AuCuI2 (P-4m2) by HSE06 -> theoretical electronic band gap 1.5 eV